First-principles data

tetragonal Au-In-Sn compound AuInSn [P42/mmc, tetragonal] by r2SCAN meta-GGA → field gradient Vzz (Au) 1.34 ×10²¹ V/m², field gradient's asymmetry (Au) 0.01, quadrupole coupling size (Au) 17.8 MHz, highest NQR line (Au) 8.89 MHz
orthorhombic Sc-Rh-Cu-Au compound ScRhCuAu [Pmmm, orthorhombic] by r2SCAN meta-GGA → field gradient Vzz (Au) 18.6 ×10²¹ V/m², field gradient's asymmetry (Au) 0.28
monoclinic Pt-Ti-Al compound Pt2TiAl [C2/m, monoclinic] by r2SCAN meta-GGA → field gradient Vzz (Pt) 12.4 ×10²¹ V/m², field gradient's asymmetry (Pt) 0.63
Rb3IrF7 [Cm] by r2SCAN meta-GGA → field gradient Vzz (Ir) -40.9 ×10²¹ V/m², field gradient's asymmetry (Ir) 0.10, quadrupole coupling size (Ir) 806 MHz, highest NQR line (Ir) 404 MHz
hexagonal AsHg3ISe4 [P63mc, hexagonal] by r²SCAN+rVV10 → field gradient Vzz (Hg) 34.2 ×10²¹ V/m², field gradient's asymmetry (Hg) 0.44, quadrupole coupling size (Hg) 320 MHz, highest NQR line (Hg) 165 MHz
orthorhombic Cr-Ir-Al compound CrIr2Al8 [Immm, orthorhombic] by r2SCAN meta-GGA → field gradient Vzz (Ir) -16.1 ×10²¹ V/m², field gradient's asymmetry (Ir) 0.69
tetragonal Hf-Au compound HfAu [P4/nmm, tetragonal] by r2SCAN meta-GGA → field gradient Vzz (Au) -17.8 ×10²¹ V/m², field gradient's asymmetry (Au) 0.00
Ir3PtB3 [R-3] by r2SCAN meta-GGA → field gradient Vzz (Ir) 13.3 ×10²¹ V/m², field gradient's asymmetry (Ir) 0.61, quadrupole coupling size (Ir) 263 MHz, highest NQR line (Ir) 140 MHz, field gradient Vzz (Pt) 0.52 ×10²¹ V/m², field gradient's asymmetry (Pt) 0.00